Simulation summary

tetragonal gallium sesquitelluride (I-4, No. 82) by r²SCAN+rVV10 → magnetization M 0.00 μB/atom
CuAsF6 (R-3) by r²SCAN+rVV10 → magnetization M 0.00 μB/atom
tetragonal TaThBa2O6 (I4/m, No. 87) by r2SCAN meta-GGA → volume 16.1 Å3/atom
tetragonal CuNi5Nb2 (113) (P4/mmm, No. 123), without spin polarization by r2SCAN meta-GGA → specific surface energy 2.51 J/m²